[PBEsol] trigonal Au₅Ag₆In₃ (space group P3m1), under biaxial strain of -2.25% in the (0001) plane: mean in-plane stress σ∥ (positive = tensile) = -3.963 GPa
[SCAN] cubic PbZrO3 (space group Pm-3m): me* = 0.28 mₑ
[GFN1-xTB (tight binding)] gallium nitride, under biaxial strain of +1.5% in the (112̄0) plane: lowest ω_opt(Γ) (< 0 if imaginary) = 97.98 1/cm
[r2SCAN] tetragonal Hf₃TiO₈ (space group P4̄m2): heat of formation = -3.7 eV/atom